First-principles data

Within PBEsol, ZnAlPS (space group R3m, #160) (+1% biaxial strain in the (10-10) plane) is found to have a strain energy of 1.626 meV/atom and an avg. in-plane stress (+ = tension) of 1.507 GPa. Au5Ag (space group P-62m) (+0.75% shear strain between [0001] and [11-20]) was studied in EAM (force field), where its strain energy equals 0.070 meV/atom and its shear stress σ_s equals 0.176 GPa. zinc-blende AlP (space group F-43m) (+2% uniaxial strain along [110]) was studied in r2SCAN, where its strain energy equals 3.399 meV/atom and its stress along the uniaxial loading direction (positive for tension) equals 2.646 GPa. Ge₃Si₆C (space group Cm, #8) (-1.5% uniaxial strain along [001]) was studied in GFN1-xTB (tight binding), where its strain energy equals 2.133 meV/atom and its stress along the uniaxial loading direction (positive for tension) equals -2.208 GPa. Within HSE03, Sc₄PSe₃ (space group Pm3̄m, #221) (+2% biaxial strain in the (111) plane) is found to have a strain energy of 7.057 meV/atom and an avg. in-plane stress (+ = tension) of 2.844 GPa. Within PBEsol, In₃GaAsPSb₂ (space group Cm, #8) (-1.5% biaxial strain in the (001) plane) is found to have a strain energy of 3.681 meV/atom and an avg. in-plane stress (+ = tension) of -1.374 GPa. Within GFN1-xTB (tight binding), Ga4P3As (space group P3m1) (+1% biaxial strain in the (11-20) plane, other dimensions held) is found to have a strain energy of 2.227 meV/atom and an avg. in-plane stress (+ = tension) of 1.530 GPa. Within revTPSS, Cd4SSe3 (space group Pm) (+1.6% biaxial strain in the (001) plane) is found to have a strain energy of 2.615 meV/atom and an avg. in-plane stress (+ = tension) of 1.025 GPa. Sr₃Ti₂SnO₉ (space group P3̄m1, #164) (-1.2% uniaxial strain along [11-20]) was studied in rigid-ion Morse (force field), where its strain energy equals 1.411 meV/atom and its stress along the uniaxial loading direction (positive for tension) equals -3.031 GPa. Within SCAN+rVV10, SrCaS₂ (space group R3̄m, #166) (+3% biaxial strain in the (10-10) plane) is found to have a strain energy of 16.19 meV/atom and an avg. in-plane stress (+ = tension) of 3.268 GPa. Cs2RbMg3H9 (space group R-3m) (-3% uniaxial strain along [11-20]) was studied in r2SCAN, where its strain energy equals 2.252 meV/atom and its stress along the uniaxial loading direction (positive for tension) equals -1.518 GPa. SrThCl6 (space group R-3) (+2.25% shear strain between [11-20] and [0001]) was studied in r2SCAN, where its strain energy equals 0.571 meV/atom and its shear stress σ_s equals 0.248 GPa.